First-principles data

* AuAg in P-3m1, neutral Ar interstitial, 36-atom cell: PBEsol (remark: doubtful) electronic DOS in a window of about ±0.4 eV centered on the Fermi energy 0.311 states/eV per atom
* monoclinic Ru2PtAg in Cm: r2SCAN electronic DOS in a window of about ±0.4 eV centered on the Fermi energy 0.834 states/eV per atom